## monoclinic Ga2O3, N_O-Zn_Ga, charge +2, spin 1, on the Ga site with 4 O at a mean 1.84 Å and the O site with 3 Ga at a mean 1.91 Å, about C1 symmetry, nucleus: Ga with 4 O at 1.78 to 2.05 Å, 2.77 Å from the atom with the most spin
r2SCAN on HSE06 geometries results
remark: the ground state is unsure
nuclear quadrupole coupling constant (NQCC) of gallium-69: 68.1 MHz
integrated spin magnetization in the atom's Voronoi volume: 0.020 electrons

## wurtzite GaN, Al_Ga-Zn_Ga, charge 0, spin 1/2, about C1 symmetry, nucleus: Ga with 4 N at 1.95 Å, 5.04 Å from the atom with the most spin
r2SCAN on HSE06 geometries results
remark: the sign means little, as η is near 1
nuclear quadrupole coupling constant (NQCC) of gallium-69: 1.53 MHz